DFT results

calomel (HgCl), +2% biaxial strain parallel to (100) by rev-vdW-DF2 (remark: doubtful) -> harmonic average of the effective mass of holes over crystal directions 0.932 m_e
Sc2GaAlO6 (R3) by LDA (remark: doubtful) -> harmonic average of the effective mass of holes over crystal directions 1.045 m_e
NaLiNb2O6 (R3), -1.6% biaxial strain in the (11-20) plane by PBE (remark: doubtful) -> harmonic average of the effective mass of holes over crystal directions 3.507 m_e
t-ZrO2, at 7.5 GPa by r2SCAN (remark: doubtful) -> harmonic average of the effective mass of holes over crystal directions 1.150 m_e
AlNbC2 (P63mc) by PBE -> harmonic average of the effective mass of holes over crystal directions 0.747 m_e, Hill-averaged shear modulus GH 64.00 GPa, VRH-averaged elastic modulus E 169.3 GPa, second-order elastic constant C11 263.3 GPa, second-order elastic constant C12 125.8 GPa
hexagonal InGaO3 (P6_3/mmc) by LDA -> harmonic average of the effective mass of holes over crystal directions 1.576 m_e
Ga2Al3Sb5 (R3m) by LDA -> harmonic average of the effective mass of holes over crystal directions 0.109 m_e
CdZnSSe (P3m1) by PBE -> harmonic average of the effective mass of holes over crystal directions 0.307 m_e
Ga2AlPAs2 (Cm) by PBE -> harmonic average of the effective mass of holes over crystal directions 0.185 m_e
Mg3Zn2S5 (Immm), uniaxially strained by -1% along [010] by PBEsol (remark: doubtful) -> harmonic average of the effective mass of holes over crystal directions 0.532 m_e
YNbO4 (Cmmm) by PBE -> harmonic average of the effective mass of holes over crystal directions 2.369 m_e, Hill-averaged shear modulus GH 76.03 GPa, VRH-averaged elastic modulus E 198.2 GPa, isotropic Poisson ratio (VRH) 0.303, vL (polycrystal) 7.303 km s⁻¹
YSc2Al3N6 (C2/m) by PBEsol -> harmonic average of the effective mass of holes over crystal directions 0.469 m_e, Hill-averaged shear modulus GH 142.7 GPa, VRH-averaged elastic modulus E 349.0 GPa, isotropic Poisson ratio (VRH) 0.223, vL (polycrystal) 9.374 km s⁻¹
Ge2SbScTe5 (P3m1) by PBEsol -> harmonic average of the effective mass of holes over crystal directions 0.130 m_e
In6Se5S (Cm) by rev-vdW-DF2 (remark: doubtful: the gap is so narrow that the bands may be inverted) -> harmonic average of the effective mass of holes over crystal directions 0.077 m_e
Mg2SnGeO6 (R3) by PBE (remark: doubtful) -> harmonic average of the effective mass of holes over crystal directions 1.924 m_e
BaSrHf2O6 (Amm2), +2% biaxial strain parallel to (001) by mBJ -> harmonic average of the effective mass of holes over crystal directions 1.458 m_e
cubic SbNa3 by LDA -> harmonic average of the effective mass of holes over crystal directions 0.121 m_e
SiGe5N8 (R-3m) by PBEsol -> harmonic average of the effective mass of holes over crystal directions 0.756 m_e
CdZnSe2 (P3m1) by PW91 -> harmonic average of the effective mass of holes over crystal directions 0.214 m_e
MgCdZn2S4 (Pm), +1.5% biaxial strain parallel to (001) by PBE -> harmonic average of the effective mass of holes over crystal directions 0.427 m_e, E(ε) − E(0) 2.999 meV per atom, ⟨σ∥⟩ (tension positive) 1.560 GPa
YF3 (Pm-3m) by PBEsol (remark: doubtful) -> harmonic average of the effective mass of holes over crystal directions 4.249 m_e
Ti5SiN8 (F-43m), +1% biaxial strain parallel to (001) by PBE -> harmonic average of the effective mass of holes over crystal directions 0.605 m_e, E(ε) − E(0) 2.374 meV per atom, ⟨σ∥⟩ (tension positive) 3.704 GPa
GaAl7P8 (Pm), uniaxially strained by +2% along [010] by optB88-vdW -> harmonic average of the effective mass of holes over crystal directions 0.427 m_e
tetragonal ZrOS (P4/nmm), -3.6% biaxial strain in the (110) plane by LDA -> harmonic average of the effective mass of holes over crystal directions 0.494 m_e
Sr3HfTi2O9 (P4/mmm) by PBEsol -> harmonic average of the effective mass of holes over crystal directions 1.385 m_e
LuInGa2O6 (R3) by PBEsol (remark: doubtful) -> harmonic average of the effective mass of holes over crystal directions 2.598 m_e
ZrTi3O8 (P2/m), -1.5% biaxial strain parallel to (100) by PBE -> harmonic average of the effective mass of holes over crystal directions 3.129 m_e, E(ε) − E(0) 4.968 meV per atom, ⟨σ∥⟩ (tension positive) -4.495 GPa
SnGeSi2O8 (P3), at 2 GPa by r2SCAN (remark: doubtful) -> harmonic average of the effective mass of holes over crystal directions 2.358 m_e
ScSi2NbO8 (I-4m2) by TASK -> harmonic average of the effective mass of holes over crystal directions 2.647 m_e
Ge3Si3N8 (Pm), -3% equibiaxial strain in (001), other strain components zero by PBEsol (remark: doubtful) -> harmonic average of the effective mass of holes over crystal directions 1.472 m_e
GaInN2 (Cm) by PBEsol (remark: doubtful: the gap is so narrow that the bands may be inverted) -> harmonic average of the effective mass of holes over crystal directions 0.084 m_e
ScInN2 (C2/m), +1% equibiaxial strain in (001), other strain components zero by PBEsol -> harmonic average of the effective mass of holes over crystal directions 0.579 m_e, E(ε) − E(0) 3.148 meV per atom, ⟨σ∥⟩ (tension positive) 4.445 GPa